{"formula": "SiO2(101) (α-cristobalite, 4.9 single silanols/nm²)", "case": "band of the bend of OH bonded to Si (the 3rd highest in wavenumber of 3 such; one mode per cell) at the reacting site after the step O-SiH2I* + H2O → O-SiH2(OH)* + HI (earlier: SiH2I2 binds at O-H and loses I as HI), in-plane cell area of 1.6 nm²", "xc": "DFT (PBEsol)", "remark": "not checked against measurements; the product may have lower forms", "absolute IR intensity A per cell (E-field perpendicular to the surface) [km/mol]": 18}
{"formula": "clean Si(111)-2×2 with adatoms", "case": "band of the rock of SiH2 bonded to Cl and Si (mixed with the motion of the slab's own bonds; one mode per cell) at the reacting site after the step SiH2Cl2(g) → SiH2Cl* + Cl* (at an adatom and the nearest rest atom (bare Si and bare Si)), in-plane cell area of 1.5 nm²", "xc": "DFT (PBEsol)", "remark": "not checked against measurements; the product may have lower forms", "absolute IR intensity A per cell (E-field perpendicular to the surface) [km/mol]": 0.0}